With PBEsol, we obtain for hexagonal zirconium nitride (ZrN) in No. 194 an a of 3.169 Å, a lattice parameter c of 5.649 Å, a volumetric mass density of 7.113 g/cm3, an average nearest-neighbor distance ⟨d$_{NN}$⟩ of 2.311 Å, a shortest center-to-vertex distance in the N coordination polyhedron of 2.311 Å and a longest N–neighbour distance in the first coordination sphere of 2.311 Å. When ZrN (rocksalt, Fm-3m) is measured, the density is 7.3 g/cm³ (X-ray density).

With EAM (force field), we obtain for trigonal CoAl$_{2}$ in No. 164 (at 4 GPa) an atomic volume of 12.7 Å³ per atom.

With PBE, we obtain for SiO2 in P6222 (-1.2% biaxial strain in the (0001) plane) a static dielectric constant of 4.6. When unstrained SiO2 (amorphous, quartz glass) is measured, the static permittivity is 3.8.

Calculations on Bi2Te2S in R3m with LDA (remark: without LO-TO splitting) yield a maximum zone-center phonon frequency (no LO-TO splitting) of 199 1/cm.